1. adsorbate-free Al(111), F atom (bonded to 2 Al of the surface) of the adsorbed product of the step MoF6 → MoF5* + F*, at a coverage of 0.91/nm²: PBEsol ΔSCF on r²SCAN+rVV10 geometries (remark: its lab check passed, but had no case like this; the product may have lower forms) F 1s core-electron binding energy (CEBE) from EF on a scale anchored to one measured line 686.04 eV
2. amorphous Ga-Zn oxide (Ga:Zn = 1:5), Zn atom (bonded to 4 O; 3.86 Å from the defect) at an O vacancy holding one H (charge +1; as H on metal; the missing O was bonded to 1 Ga and 2 Zn; nearest metals Ga at 1.9 Å, Zn at 2.0 Å, Zn at 2.6 Å, Zn at 2.8 Å and Zn at 2.9 Å): LAK on r²SCAN geometries (remark: such values missed their lab check; a learned potential made the glass; includes a lasting rearrangement of the glass) ⁶⁷Zn quadrupole coupling constant (C_Q) -20.8 MHz
3. a-Si3N4 with 4.3 NH2/nm² and 4.3 NH/nm², reaction N-H* + Hf(MeCp)2Me(OMe) → N-Hf(MeCp)2Me* + MeOH (Hf(MeCp)2Me(OMe) = methoxo(methyl)bis(methylcyclopentadienyl)hafnium), supercell area of 1.16 nm²: r²SCAN+rVV10 (remark: its edge-sharing tetrahedra may be unusually reactive; one patch of a glass that a learned potential made; the slab has a lower form) length of the new Hf-N bond in the product 2.09 Å
4. cubic diamond (carbon), substitutional Pd, charge state +2, free-carrier scattering neglected: r²SCAN + T-matrix and Boltzmann transport (remark: this method missed its lab check on dopants that give free carriers) kL (300 K, defect conc. 1e17 cm⁻³) 2310 W/m-K, lattice thermal conductivity κL (300 K, 1e18 defects/cm³) 2170 W/m-K, lattice thermal conductivity (LTC) with 1 × 10^19 defects/cm^3 at T = 300 K 1550 W/m-K, phononic thermal conductivity at 300 K with 1 × 10²⁰ defects per cubic centimeter 536 W/m-K
5. *MoO2Br2 → *MoOBr2 + *O over Mo(110): r²SCAN+rVV10//rev-vdW-DF2 (remark: the same calculation in rev-vdW-DF2 missed its lab check; it probably has a faster way to split; further bonds break past the saddle) transition-state energy relative to the adsorbed reactant 0.34 eV, ETS relative to the gas-phase reactant -5.71 eV
6. Co/Si-terminated CoSi2(110) with one Co atom 1.9 Å below the surface replaced by O, off-site relaxation of O: rev-vdW-DF2 (remark: metastable, as the impurity lies over 1 eV lower away from the site) height of O relative to the top atomic plane of the clean surface -2.06 Å, shift of O from its lattice site 1.08 Å, distance from the oxygen atom to its nearest silicon neighbor 1.75 Å, q_Bader(O) -1.68 e, largest shift in a host atom's position 0.34 Å
7. CH3NCH(ads) → CH3NC(ads) + H(ads) on Ni-terminated δ-Ni2Si(100) (axes b < a < c): rev-vdW-DF2 r(C···H) of the scissile bond in the transition structure 1.58 Å, TS imaginary mode frequency with a frozen slab (absolute value) 609 cm⁻¹, q_ads(TS), net Bader charge -0.44 e, zero-point energy contribution to the forward activation barrier -0.16 eV
8. gas-phase dissociative electron attachment e⁻ + MgCp(NCO) → MgCp + NCO⁻: r²SCAN-D4//ωB97X-D3(BJ) (remark: not checked against measurements) thermochemical threshold at 0 K 1.35 eV
9. reaction TaF* → Ta* + F* on N-terminated ε-TaN(10-11): rev-vdW-DF2 (remark: this method missed its lab check) transition-state energy relative to the adsorbed reactant 1.32 eV
10. bare amorphous InGaZnO4, Si atom (bonded to 3 Cl and Si) of intact adsorbed Si2Cl6, coverage 0.86 per nm²: r²SCAN+rVV10 (remark: one small patch, and a learned potential made the glass; at best metastable, as a reacted form is lower) minimum Si–Cl bond length 2.04 Å, max. Si-Cl bond distance 2.19 Å, d(Si–Si) 2.48 Å, height above the topmost non-hydrogen atom of the adsorbate-free surface 1.5 Å
11. gas-phase DI process e⁻ + Ir(CO)2(NO) → 2e⁻ + Ir(CO)2⁺ + NO: B2GP-PLYP-D3(BJ)//ωB97X-D3(BJ) (remark: not checked against measurements; a ground state's spin is unsure) thermochemical threshold at 0 K 10.81 eV
12. polar orthorhombic (Pca21) ZrO2 with Sb on 12.5% of the cation sites and compensating vacancies on 3.12% of the O sites, stress-free, one quasi-random Zr28Sb4O62 cell, single domain, axis 1 the long one and 3 along the polarization as counted from fluorite: r²SCAN (remark: not checked against measurements) elastic constant C11 247 GPa, elastic constant C22 271 GPa, elastic constant C33 249 GPa, elastic constant C23 57 GPa, elastic constant C13 81 GPa, elastic constant C12 109 GPa
13. Ir(CH2CHCH2)(CO)3* + O* → Ir(CH2CHCH2)(CO)2* + CO2* step on the (111) surface of Ir: harmonic transition-state theory on rev-vdW-DF2 (remark: this method missed its lab check on barriers; a lower path, on which other bonds change too, may exist; only an estimate, as no saddle converged; further bonds break past the saddle) log10 of the reverse rate constant in s⁻¹ at 300 °C, per site at unit coverages 0.9
14. Si4O5N2 on Si(001), interstitial H (charge -1; 4.2 Å into the amorphous Si4O5N2 from the interface; nearest its centre are H at 0.0 Å, Si at 1.5 Å and H at 1.6 Å) in a stack: PBEsol on HSE06 geometries (remark: atoms' shifts narrowly missed their lab check; one small model of the interface) defect-induced initial-state ΔEB(Si 2p) for one atom at a distance of 1.5 Å from the defect center -1.63 eV, average initial-state O 1s BE shift due to the defect for 2 atoms 2.2 Å from its center -1.71 eV, defect-induced initial-state ΔEB(N 1s) for one atom at a distance of 2.4 Å from the defect center -0.87 eV, defect-induced initial-state ΔEB(N 1s) for one atom at a distance of 2.5 Å from the defect center -1.26 eV, defect-induced initial-state ΔEB(Si 2p) for one atom at a distance of 2.8 Å from the defect center -0.79 eV, defect-induced initial-state ΔEB(O 1s) for one atom at a distance of 3.2 Å from the defect center -1.39 eV
15. anatase TiO2 with 1 Mg for Ti and 1 interstitial Mg in 16 formula units, lowest arrangement found, stress-free, space group Pmm2, the ideal anatase cell's axes a ≤ b: LDA (remark: not checked against measurements; the cell is polar, so this may be a frozen ferroelectric's response; includes local shifts around the defects) ionic contribution to the polarization based on formal charges 2.8 μC/cm²
16. clean GaN(10-10) surface, C atom (in C2H5O; bonded to 2 H, O and C) of reacted EtOH (split into C2H5O (on Ga) and H (on N)), at a coverage of 1.01/nm²: r²SCAN on r²SCAN+rVV10 geometries (remark: other products may be lower) net Bader charge of the carbon atom in the ground state 0.58 e, Q_Bader of C (final state, incl. core-hole charge) -0.54 e, Bader electrons gained by the adsorbate upon core-hole creation (overestimates the charge transfer) 0.18
17. the reaction hfac* + H2O* → Hhfac* + OH* on Ru(0001), Hhfac: hexafluoroacetylacetone (enol), hfac: hexafluoroacetylacetonate: RPBE//rev-vdW-DF2 (remark: a lower minimum lies just before the saddle) activation barrier with respect to the separately adsorbed reactants 0.26 eV
18. gas-phase ion-pair formation e⁻ + RuCpH(CO) → RuCpH⁻ + CO⁺ + e⁻: B2GP-PLYP-D3(BJ)//ωB97X-D3(BJ) (remark: not checked against measurements; a ground state's spin is unsure; spin-contaminated) thermochemical threshold at 0 K 15.87 eV
19. gas-phase ion-pair formation e⁻ + Ni(CO)3(py) → Ni(CO)2(py)⁻ + CO⁺ + e⁻, py: pyridine: r²SCAN-D4//ωB97X-D3(BJ) (remark: not checked against measurements) thermochemical threshold at 0 K 14.20 eV
20. Zn–Tc pair (neutral atoms, isolated), lowest-lying state found, measured from the free-atom dissociation limit: scalar-relativistic ωB97M-V (remark: not checked against measurements) pair potential V(r) at r = 0.7 Å 584.6 eV, pair potential V(r) at r = 0.8 Å 342.8 eV, pair potential V(r) at r = 0.9 Å 211.1 eV, pair potential V(r) at r = 1 Å 133.5 eV, pair potential V(r) at r = 1.1 Å 85.55 eV, pair potential V(r) at r = 1.2 Å 55.42 eV
21. the reaction Al(CH3CH(CH2)CH3)3(g) → 1/4 Al4C3(s) + 9/2 C(s) + 27/4 CH4(g): RPBE//rev-vdW-DF2 (remark: this method missed its lab check, putting depositions too far uphill) ΔE_rxn (electronic) -3.07 eV, reaction free energy ΔG(T = 200 °C, pi = 1 bar for each gas) -6.94 eV, reaction free energy ΔG(T = 300 °C, pi = 1 bar for each gas) -7.64 eV, reaction free energy ΔG(T = 400 °C, pi = 1 bar for each gas) -8.34 eV
22. In–Ta pair (neutral atoms, isolated), lowest-energy state found, separate α and β spatial orbitals: scalar-relativistic LDA (remark: unlike r2SCAN's) N↑ − N↓ at 2.4 Å separation 4
23. 4H-SiC [P63mc], As on Si's site next to a vacancy of C, 4H polytype, charge 0, spin 1/2, on the hexagonal site of Si and the quasi-cubic site of C, about Cs symmetry, nucleus: As with 3 C at 1.97 to 2.01 Å, part of the defect, 3.07 Å from the atom with the most spin: r²SCAN on HSE06 geometries CQ(⁷⁵As) -168 MHz, integrated spin magnetization in the atom's Voronoi volume 0.034 electrons
24. amorphous gallium zinc oxide with an atomic Ga:Zn ratio of 5:1, Ga atom (neighbours O at 1.80, 1.84, 1.85 and 1.88 Å; nearest metal Ga at 3.09 Å; 4.49 Å from the defect) at an O vacancy holding one H (charge 0; as H on metal; the missing O was bonded to 3 Ga; nearest metals Ga at 1.7 Å, Ga at 1.9 Å, Ga at 2.1 Å, Ga at 3.4 Å and Ga at 3.5 Å): HSE06 on r²SCAN geometries (remark: not checked against measurements; a learned potential made the glass; it may ionize in a larger cell; this method's Ga and In couplings were 30 to 70% too small in two measured radicals; the isotropic part lacks core polarization; this form is never the stable one in HSE06) ⁶⁹Ga isotropic hyperfine coupling constant 195 MHz, gallium-69 principal hyperfine value of least magnitude 190 MHz, ⁶⁹Ga hyperfine coupling Ayy (intermediate-magnitude principal value) 190 MHz, principal value of A(⁶⁹Ga) with the largest magnitude 206 MHz
25. reaction Ti(CH3)2(Cp)* → Ti(CH3)2* + (Cp)* on Si-terminated C49-TiSi2(021) (axes a < c < b): harmonic transition-state theory on r²SCAN+rVV10//rev-vdW-DF2 (remark: the same calculation in rev-vdW-DF2 missed its lab check on barriers) log10(k1/s⁻¹), forward step, T = 200 °C -4.6, log10(k1/s⁻¹), forward step, T = 300 °C -1.3, log10(k1/s⁻¹), forward step, T = 400 °C 1.0
26. amorphous In-Ga-Zn oxide (In:Ga:Zn = 3:1:2), O atom (bonded to 2 In and 2 Zn at 1.94 to 2.32 Å), defect-free, quenched sample 7: HSE06 on r²SCAN geometries (remark: such values missed their lab check; a learned potential made the glass) oxygen-17 quadrupolar coupling C_Q 2.82 MHz
27. diamond cubic Si [Fd-3m], Pt on Si's site, charge -1, spin 1/2, about C1 symmetry, nucleus: Si with 4 Si at 2.34 to 2.36 Å, 3.86 Å from the atom with the most spin: HSE06 (remark: not the lowest state that a search found; the ground state is unsure) integrated spin magnetization in the atom's Voronoi volume 0.043 electrons, s contribution to the site's PAW-sphere spin magnetisation 0.004 electrons, site-projected net spin of p character (PAW sphere) 0.010 electrons, d contribution to the site's PAW-sphere spin magnetisation 0.003 electrons
28. Me-amd* + N2H4* → HMe-amd* + NH2NH* on the Rh(111) surface, HMe-amd: N,N'-dimethylacetamidine, Me-amd: N,N'-dimethylacetamidinate: harmonic transition-state theory on RPBE//rev-vdW-DF2 log₁₀(k1/s⁻¹), forward step, per site with θ = 1 for each adsorbed reactant, T = 200 °C 1.8, log₁₀(k1/s⁻¹), forward step, per site with θ = 1 for each adsorbed reactant, T = 300 °C 3.3, log₁₀(k1/s⁻¹), forward step, per site with θ = 1 for each adsorbed reactant, T = 400 °C 4.4, log10 of the reverse rate constant in s⁻¹ at 300 °C, per site at unit coverages 6.3
29. gas-phase reaction Ti(OH)3 → Ti(OH)2 + OH: PBE0-D3(BJ) (remark: not checked against measurements) BDE at 298 K 482.0 kJ/mol, molar reaction entropy Δ_rS_m at 298 K and 1 bar 134 J/(mol K)
30. HfO2 (hafnia) [Pca2_1, No. 29], substitutional Si impurity at the Hf site, charge +1, spin 1/2, about C1 symmetry, nucleus: O with 1 Si at 1.87 Å and 2 Hf at 2.10 to 2.23 Å, 2.23 Å from the atom with the most spin: HSE06 (remark: the electron may be partly the host's own) site-projected net spin of p character (PAW sphere) 0.210 electrons
31. the gas-phase dissociation SiMe3(NHtBu) → SiMe3 + NHtBu: PBE0-D3(BJ)//ωB97X-D3(BJ) (remark: not checked against measurements) D_0 4.14 eV
32. a-SiO2 (4.1 OH/nm²), tricarbonyl(trimethylenemethane)ruthenium adsorbed on a full inhibitor layer of HCOOH (bound by HCOOH + OH* → CHO2* + H2O; 4.1 per nm²), less one molecule per cell,, supercell area of 1.45 nm²: r²SCAN+rVV10 (remark: one patch of a glass that a learned potential made; the slab has a lower form) shortest hydrogen–oxygen distance, from the molecule to an inhibitor 2.60 Å, vertical position of the precursor's Ru atom relative to the topmost non-hydrogen atom of the unperturbed layer, positive above 1.2 Å, net molecular charge in the adsorbed state (Bader partitioning) 0.00 e